| compound | case | theory | remark | result |
|---|---|---|---|---|
| amorphous Ta2O5 surface bearing 4.7 OH groups per nm² | bis(ethylcyclopentadienyl)ruthenium adsorbed on a full inhibitor layer of acetylacetone (enol) (bound by Hacac + OH* → C5H7O2* + H2O; 3.1 per nm²), at a gas pressure of 10 Pa, in a 1.27 nm² simulation cell | transition-state theory on rev-vdW-DF2//r²SCAN+rVV10 | not checked against measurements; crowded by its periodic images; one patch of a glass that a learned potential made; the slab has a lower form; with estimated vibrations | log10(equilibrium coverage) of the molecularly adsorbed species at 250 °C, as a fraction of sites and with reactions neglected -7.5 |
| a free-standing (010) film of 6 cation layers cut from monoclinic (P21/c) Hf0.5Zr0.5O2 | Hf and Zr in alternate planes, at +3% biaxial strain, bare | r²SCAN+rVV10 | not checked against measurements | separation of cation layers 1 and 2 (layer 1 at the face with the higher vacuum level) 2.382 angstrom; separation of cation layers 2 and 3 (layer 1 at the face with the higher vacuum level) 2.667 angstrom; separation of cation layers 3 and 4 (layer 1 at the face with the higher vacuum level) 2.553 angstrom; separation of cation layers 4 and 5 (layer 1 at the face with the higher vacuum level) 2.669 angstrom; separation of cation layers 5 and 6 (layer 1 at the face with the higher vacuum level) 2.372 angstrom |
| amorphous phase of InGaZnO4 (270 K/ps quench) | In atom (neighbours O at 2.08, 2.11, 2.14, 2.15 and 2.17 Å; nearest metal Zn at 2.84 Å; 5.93 Å from the defect) at an O vacancy holding one H (charge 0; as H on metal; the missing O was bonded to 2 In and 1 Ga; nearest metals Ga at 1.7 Å, In at 2.3 Å, In at 3.3 Å, Ga at 3.5 Å and Zn at 3.7 Å) | LAK on r²SCAN geometries | not checked against measurements; a learned potential made the glass; the isotropic part lacks core polarization; this form is never the stable one in HSE06 | isotropic hyperfine constant A_iso of ¹¹⁵In 29.4 MHz; ¹¹⁵In hyperfine interaction along the principal axis of weakest coupling 28.2 MHz; intermediate-magnitude principal value of the ¹¹⁵In hyperfine tensor 29.5 MHz; ¹¹⁵In hyperfine coupling tensor principal component (largest in magnitude) 30.4 MHz |
| Si dangling bond (three O back bonds) near the SiO2/Si(001) interface (model 2) | 2.6 Å into the amorphous SiO2 from interface 1, total charge 0, reaction: Si• + H2 → Si-H + H | r2SCAN | one path at one site in one model; the products have a lower arrangement; the same calculation in HSE06 missed its lab check | reverse activation energy 0.22 eV |
| gaseous SeF2 | name: selenium difluoride | ωB97X-D3(BJ) | - | E_ZPE 0.105 eV |
| bare (110) face of tungsten | reaction Ru(EtCp)2 → C14H17Ru* + H* (by C-H scission; Ru(EtCp)2 = bis(ethylcyclopentadienyl)ruthenium) at a full inhibitor layer of acetic acid (bound by AcOH → C2H3O2* + ½ H2; 7.4 per nm²), supercell area of 1.48 nm² | rev-vdW-DF2//r²SCAN+rVV10 | not checked against measurements; from a constrained structure, not a true saddle; the inhibitors move aside, over an unknown barrier | ΔE_TS (vs. separated reactants) 3.38 eV; E_TS − E_IS, with the adsorbed state as initial state (IS) 3.88 eV; change in transition-state energy due to the inhibitor (inhibited − uninhibited, most favorable site on each) 6.83 eV |
| In-Zn-O in the amorphous phase (In:Zn at. ratio 1:2) | O atom (bonded to 3 In and 1 Zn at 2.04 to 2.33 Å), defect-free quenched configuration #2 | r2SCAN | such values missed their lab check; a learned potential made the glass | electric quadrupole coupling constant C_Q of the O-17 nucleus -0.89 MHz; asymmetry parameter η of the electric field gradient tensor 0.20 |
| H-Si(111) surface with each top Si atom singly terminated | etch step (*Si)GeH2(OH) → *SiH + GeH(OH)(g) (GeH(OH) leaving), in-plane cell area of 1.15 nm² | r²SCAN+rVV10 | - | transition-state shift in the cell's outward dipole moment, referenced to the surface before the step 0.01 e Å; Hirshfeld charge of the reacting Si in the TS 0.05 e; Hirshfeld charge of the reacting Ge in the TS 0.23 e; Hirshfeld charge of the reacting H in the TS -0.07 e; post-reaction outward dipole of the simulation cell minus that of the pre-reaction surface (any gas-phase product excluded) 0.17 e Å |
| amorphous SiO2 surface bearing 4.1 OH groups per nm² | H2 adsorbed on a full inhibitor layer of ethanol (bound by EtOH + OH* → C2H5O* + H2O; 3.4 per nm²), supercell area of 1.45 nm² | transition-state theory on optB88-vdW//r²SCAN+rVV10 | r2SCAN+rVV10 missed its lab check on layers' densities and losses; one patch of a glass that a learned potential made; the slab has a lower form | Arrhenius desorption activation energy of the intact molecule at 250 °C 0.08 eV; lg(k_des/s⁻¹), molecular desorption, T = 150 °C 11.3; lg(k_des/s⁻¹), molecular desorption, T = 250 °C 11.5; lg(k_des/s⁻¹), molecular desorption, T = 350 °C 11.6; lg(k_des/s⁻¹), molecular desorption, T = 450 °C 11.7 |
| F substituting for one Ni atom at a depth of 1.7 Å in Ni/Si-terminated NiSi(111) | F relaxes to an off-site position, axes chosen so that b < a < c | rev-vdW-DF2 | metastable, as the impurity lies over 1 eV lower away from the site | signed vertical distance of F above the clean slab's top atoms -1.70 angstrom; F displacement from the ideal lattice site 0.95 angstrom; distance from the fluorine atom to its nearest silicon neighbor 1.78 angstrom; net charge on fluorine (Bader partitioning) -0.99 e; largest atomic displacement in the host lattice 0.23 angstrom |
| SiH2(OH)-Si(SiH3)2GeH3/F⁻ etch reaction (SiGe cluster model, Si-Si bond breaking, aqueous) | 3 additional explicit water molecules, 1 M etchant, associative mechanism | ωB97M-V/SMD//B3LYP-D4 | this method missed its lab check | free energy of the pre-reaction complex with respect to the isolated reactants at 25 °C 19.0 kJ/mol; free energy of the Si–F bond-forming transition state TS1 relative to the isolated reactants at 25 °C 33.5 kJ/mol; G(first intermediate, adduct) − G(separated reactants) at 25 °C 28.7 kJ/mol; relative Gibbs energy ΔG of INT2 (bond cleaved, incoming group bound to the central atom, 25 °C, separated reactants as zero) 10.3 kJ/mol; free energy of the H-transfer transition state TS3 relative to the isolated reactants at 25 °C 25.9 kJ/mol; ΔG_PC relative to isolated reactants (T = 25 °C) -50.7 kJ/mol |
| gas-phase dissociative ionization e⁻ + GeCl3(OiPr) → GeCl2(OiPr) + Cl⁺ + 2 e⁻ | - | B2GP-PLYP-D3(BJ)//ωB97X-D3(BJ) | not checked against measurements | thermochemical threshold E_th(0 K) 16.74 eV |